At the PBEsol level, PtAgCu2 (P2/m, no. 10) shows a formation energy from the elements of 0.0 eV atom⁻¹. At the PET-OMAD-S (machine-learned potential) level, MoSiC2 (R3m) shows a formation energy from the elements of 0.3 eV atom⁻¹. At the PBEsol+D3(BJ) level, KNaCu2Se2 (P-3m1, no. 164) shows a formation energy from the elements of -0.6 eV atom⁻¹. At the r2SCAN level, BaScPdCd (R3m, no. 160) shows a formation energy from the elements of -0.4 eV atom⁻¹. According to vdW-DF-cx, YRhAl5 (P4/mmm, no. 123) (remark: doubtful: it includes the strain energy of another functional's geometry) has a formation energy from the elements of -0.6 eV atom⁻¹. At the r2SCAN level, MgLaLuSiO6 (R3, no. 146) shows a formation energy from the elements of -3.4 eV atom⁻¹. At the MACE-MPA-0 (machine-learned potential) level, LaAlTa2O8 (Cmmm, no. 65) shows a formation energy from the elements of -3.1 eV atom⁻¹. According to r2SCAN, Ru2O2IBr3 (P1, no. 1) (remark: doubtful: it includes the strain energy of another functional's geometry) has a formation energy from the elements of -0.7 eV atom⁻¹. At the PBEsol level, KNa2BiO4 (I-42m) shows a formation energy from the elements of -1.3 eV atom⁻¹. According to r2SCAN+SOC, Sn2Ge7Si3 (P3m1, no. 156) has a formation energy from the elements of 0.1 eV atom⁻¹. At the r2SCAN+SOC level, In3Al4P4Sb3 (R3m, no. 160) (remark: doubtful: it includes the strain energy of another functional's geometry) shows a formation energy from the elements of -0.3 eV atom⁻¹. According to HSE06, RbKNaSb (F-43m, no. 216) has a formation energy from the elements of -0.4 eV atom⁻¹. At the SOGGA level, AgRuGa (Pmmm, no. 47) shows a formation energy from the elements of 0.2 eV atom⁻¹. At the LDA level, Hg2ZnSeTe2 (Imm2, no. 44) shows a formation energy from the elements of -0.2 eV atom⁻¹. According to r2SCAN, Cu2CdSiSTeSe2 (Cm) has a formation energy from the elements of -0.4 eV atom⁻¹. At the r2SCAN+rVV10 level, CaY2GeO6 (R-3, no. 148) shows a formation energy from the elements of -3.2 eV atom⁻¹. At the HSE06+D3(BJ) level, ZrTiTe6 (Pm, no. 6) shows a formation energy from the elements of -0.7 eV atom⁻¹. According to PBEsol, C3Si2 (I4_1/amd, no. 141) has a formation energy from the elements of 0.6 eV atom⁻¹. At the r2SCAN+D4 level, K2CdThTe4 (P2/m, no. 10) shows a formation energy from the elements of -1.2 eV atom⁻¹. At the r2SCAN+rVV10 level, Ga3AlPBi3 (Pmm2, no. 25) (remark: doubtful: it includes the strain energy of another functional's geometry) shows a formation energy from the elements of -0.1 eV atom⁻¹. According to HSE06, Mg5Zn (P-62m) (remark: doubtful: it includes the strain energy of another functional's geometry) has a formation energy from the elements of 0.0 eV atom⁻¹. At the PET-OMat-S (machine-learned potential) level, B4P2AsSb (P3m1, no. 156) shows a formation energy from the elements of 0.0 eV atom⁻¹. At the PET-OMAD-S (machine-learned potential) level, TiCuAl6 (Cmmm, no. 65) shows a formation energy from the elements of -0.1 eV atom⁻¹. At the r2SCAN level, CaBiO3 (R3, no. 146) shows a formation energy from the elements of -2.0 eV atom⁻¹. At the PBEsol level, Mg4Se3Te (R3m, no. 160) shows a formation energy from the elements of -1.1 eV atom⁻¹. According to r2SCAN, Ga3Al3P4As2 (Pmm2) has a formation energy from the elements of -0.6 eV atom⁻¹. According to LDA, KAl2NbO6 (C2/m, no. 12) (remark: doubtful: it includes the strain energy of another functional's geometry) has a formation energy from the elements of -2.9 eV atom⁻¹. According to PET-OMat-S (machine-learned potential), SrMgScPt2 (I-4m2, no. 119) has a formation energy from the elements of -0.9 eV atom⁻¹. According to PET-OMAD-S (machine-learned potential), AgBi3S6 (P-1, no. 2) has a formation energy from the elements of -0.2 eV atom⁻¹. At the r2SCAN level, SnGeSi (C2/m, no. 12) shows a formation energy from the elements of 0.1 eV atom⁻¹. At the LDA level, CaMg2AsBi (P3m1, no. 156) (remark: doubtful: it includes the strain energy of another functional's geometry) shows a formation energy from the elements of -0.8 eV atom⁻¹. According to HSE06, Pd10CdIn (C2/m, no. 12) has a formation energy from the elements of -0.4 eV atom⁻¹.